Simulation summary

compound & symmetry & case & theory & remark & result & lab value \\
\hline
GeMo$_{2}$N$_{8}$Si$_{3}$ & P3m1 & gap: HSE06, wavelength: 589, thickness: 500 & r2SCAN with independent particles and HSE06's gap, at long wavelengths & - & independent-particle refractive index in the long-wavelength limit 2.72; zero-frequency birefringence at the independent-particle level 0.472 & - \\
Be$_{5}$Ni$_{4}$Si$_{4}$Th & I4/mcm & - & r2SCAN & - & E$_{form}$ -0.49 eV/atom & - \\
ILiO$_{4}$ & P2/c & species: O2, start: crystal & rev-vdW-DF2 & the crystal is unstable & reaction energy for O$_{2}$ evolution -1.36 eV per molecule & - \\
Lu$_{5}$Nb$_{3}$O$_{20}$Ta$_{2}$ & C2/c & - & r2SCANh & - & E$_{form}$ -3.48 eV/atom & - \\
Nb2V2C3 & R-3m & - & r2SCAN & - & E$_{form}$ -0.59 eV/atom & - \\
Hf$_{2}$O$_{10}$Sn$_{3}$ & C2/m & - & r2SCAN & - & E$_{form}$ -2.57 eV/atom & - \\
Ge$_{2}$MgO$_{6}$Sr & C2/c & - & HSE06 & - & calculated minimum direct band gap 5.25 eV; mass per unit volume 4.66 g/cm^3; formation energy ΔE$_{cp}$ relative to the most competing phases -14 meV atom⁻¹ & - \\
Cs2K3NaP2 & P-6m2 & - & r2SCAN & - & mean atomic volume 36.7 A^3/atom & - \\
kesterite-type Cu$_{2}$MnSe$_{4}$Sn & - & - & r2SCAN+rVV10 & - & E$_{form}$ -0.47 eV/atom & - \\
Br$_{3}$GeRb & P4/mbm & - & r2SCAN+rVV10 & - & shear modulus of elasticity 14 GPa; elastic modulus 35 GPa & - \\
Tl5Nb2S4Cl9 & Immm & - & r2SCAN+rVV10 & - & mean atomic volume 25.6 A^3/atom & - \\
CrCoAs & P4/nmm & - & PBE & - & mean atomic volume 13.3 A^3/atom & - \\
Zr2Mn3Cu & R-3m & - & r2SCAN & - & mass per unit volume 6.84 g/cm^3; formation energy ΔE$_{cp}$ relative to the most competing phases 26 meV atom⁻¹; cohesive energy 4.31 eV/atom; electronic DOS g(E$_{F}$) 0.54 per eV per atom & - \\
FeRh$_{2}$Ti & Fm-3m & - & r2SCAN & - & E$_{form}$ -0.53 eV/atom & - \\
Rb3As2I9 & P-3m1 & - & HSE06 & - & calculated VBM–CBM gap 1.90 eV & - \\
Mg$_{2}$O$_{4}$Si & I-42d & - & r2SCAN & - & magnetic moment per atom 0.00 μ_B/atom & - \\
Co$_{2}$Ge$_{2}$Np & I4/mmm & - & r2SCAN & - & magnetic moment per atom 0.00 μ_B/atom & - \\
AlB$_{6}$Ta$_{2}$ & P6/mmm & - & PBE & - & mean atomic volume 9.1 A^3/atom & - \\
BaS$_{3}$V & P2$_{1}$/c & - & r2SCAN & - & E$_{form}$ -1.56 eV/atom & - \\
O$_{3}$Zr$_{2}$ & P-4m2 & - & PBE & - & mean atomic volume 11.4 A^3/atom & - \\
Cr$_{3}$GaSe$_{8}$Zn$_{2}$ & R-3m & - & r2SCAN with spin-orbit coupling in second variation & - & r2SCAN m$_{orb}$ at the site with the largest local moment -0.005 μ_B & - \\
B$_{2}$CHfRe$_{2}$ & P4/mmm & - & r2SCAN & - & magnetic moment per atom 0.00 μ_B/atom & - \\
CePt$_{2}$Rh & P4/mmm & - & r2SCAN & - & mean atomic volume 17.3 A^3/atom & - \\
CNRbS & Pmc2$_{1}$ & - & PBEsol & - & calculated VBM–CBM gap 3.77 eV & - \\
Cu$_{2}$S$_{4}$TiZn & I-4 & - & r2SCANh & - & magnetic moment per atom 0.00 μ_B/atom & - \\
Cl$_{2}$OS & Pnma & - & r2SCAN+D4 & - & mass per unit volume 2.09 g/cm^3; formation energy ΔE$_{cp}$ relative to the most competing phases -45 meV atom⁻¹ & - \\
LiLuSrTe$_{3}$ & Cmcm & - & r2SCAN+rVV10 & - & mean atomic volume 29.5 A^3/atom & - \\
CoFe$_{3}$P$_{4}$ & Pmc2$_{1}$ & - & r2SCAN & - & mean atomic volume 11.3 A^3/atom & - \\
H$_{3}$O$_{3}$Y & R3c & - & r2SCAN+rVV10 & - & magnetic moment per atom 0.00 μ_B/atom & - \\
CsCuO2 & Cmcm & - & r2SCAN & - & calculated minimum direct band gap 1.64 eV & - \\
fluorite-type F$_{2}$Ra & - & - & r2SCAN & - & mass per unit volume 6.72 g/cm^3; cohesive energy 5.15 eV/atom & density 6.7 g/cm³ (cubic, 298 K) \\
CeN & Fm-3m & - & r2SCAN & the magnetic order is undecided & largest local moment 0.60 μ_B; saturation magnetization 0.25 T; absolute DOS spin polarization at E$_{F}$ 66 %; E(lowest non-FM order) − E(FM) 3 meV per magnetic atom & - \\